DFT results

We ran r2SCAN+DMFT at 600 K with a fixed double counting on the barium ruthenium antimonide BaRu$_2$Sb$_2$ (space group I4/mmm) (double counting: fixed, bands: r2scan, kelvin: 600) and found that its relative resistivity variation (assumed scattering rate 1/τ → 0.1/τ) is 89 %. We ran r2SCAN+DMFT at 600 K with a fixed double counting on TiTa4Fe6Sb5 (space group P1) and found that its relative resistivity variation (assumed scattering rate 1/τ → 0.1/τ) is 28 % and its paramagnetic-state electron thermal conductivity at 600 K from dynamical mean-field theory is 0.1 W m⁻¹ K⁻¹. We ran r2SCAN+DMFT at 600 K with no U on the anions and a fixed double counting on the magnesium manganese palladium telluride Mg$_2$MnPd$_3$Te$_3$ (space group Imm2) (double counting: fixed, bands: r2scan, kelvin: 600) and found that its relative resistivity variation (assumed scattering rate 1/τ → 0.1/τ) is 65 %. We ran r2SCAN+DMFT at 600 K with a fixed double counting on CaDy$_3$CrMn$_3$B$_{16}$ (space group Pm) and found that its relative resistivity variation (assumed scattering rate 1/τ → 0.1/τ) is 41 % and its paramagnetic-state electron thermal conductivity at 600 K from dynamical mean-field theory is 4.0 W m⁻¹ K⁻¹. We ran r2SCAN+DMFT at 600 K with a fixed double counting on the Co-Pt compound Co$_2$Pt (space group Immm) (double counting: fixed, bands: r2scan, kelvin: 600) and found that its relative resistivity variation (assumed scattering rate 1/τ → 0.1/τ) is 35 % and its paramagnetic-state electron thermal conductivity at 600 K from dynamical mean-field theory is 44.3 W m⁻¹ K⁻¹. When the Mn-Fe compound Mn$_5$Fe$_2$ (space group Cmmm) (double counting: fixed, bands: r2scan, kelvin: 600) is calculated with r2SCAN+DMFT at 600 K with a fixed double counting, the relative resistivity variation (assumed scattering rate 1/τ → 0.1/τ) is 6 %, the DMFT-calculated S²/ρ in the PM phase at 600 K is 0.5 μW/(cm K²) and the paramagnetic-state electron thermal conductivity at 600 K from dynamical mean-field theory is 13.5 W m⁻¹ K⁻¹. We ran r2SCAN+DMFT at 600 K with J = 0.3 eV and a fixed double counting on L12 FeNi3 (space group Pm-3m) (j: 0.3, double counting: fixed, bands: r2scan, kelvin: 600) and found that its relative resistivity variation (assumed scattering rate 1/τ → 0.1/τ) is 51 %. When the magnesium manganese boride MgMnB$_4$ (space group Pbam) (double counting: fixed, bands: r2scan, kelvin: 600) is calculated with r2SCAN+DMFT at 600 K with a fixed double counting, the relative resistivity variation (assumed scattering rate 1/τ → 0.1/τ) is 21 % and the paramagnetic-state electron thermal conductivity at 600 K from dynamical mean-field theory is 4.0 W m⁻¹ K⁻¹. When the Mn-Ni-Al compound MnNi$_2$Al$_3$ (space group P4/mmm) is calculated with r2SCAN+DMFT at 600 K with a fixed double counting, the relative resistivity variation (assumed scattering rate 1/τ → 0.1/τ) is 33 %, the DMFT-calculated S²/ρ in the PM phase at 600 K is 0.3 μW/(cm K²) and the paramagnetic-state electron thermal conductivity at 600 K from dynamical mean-field theory is 17.5 W m⁻¹ K⁻¹. When the manganese aluminum germanide Mn$_3$Al$_4$Ge$_2$ (space group C2) (double counting: fixed, bands: r2scan, kelvin: 600) is calculated with r2SCAN+DMFT at 600 K with a fixed double counting, the relative resistivity variation (assumed scattering rate 1/τ → 0.1/τ) is 3 % and the paramagnetic-state electron thermal conductivity at 600 K from dynamical mean-field theory is 3.9 W m⁻¹ K⁻¹. When MnCo2Al3 (space group P-3m1) (double counting: fixed, bands: r2scan, kelvin: 600) is calculated with r2SCAN+DMFT at 600 K with a fixed double counting, the relative resistivity variation (assumed scattering rate 1/τ → 0.1/τ) is 27 % and the paramagnetic-state electron thermal conductivity at 600 K from dynamical mean-field theory is 11.0 W m⁻¹ K⁻¹. When the copper rhodium oxide Cu$_3$Rh$_4$O$_8$ (space group R-3m) (double counting: following, bands: r2scan, kelvin: 600) is calculated with r2SCAN+DMFT at 600 K, the relative resistivity variation (assumed scattering rate 1/τ → 0.1/τ) is 86 %.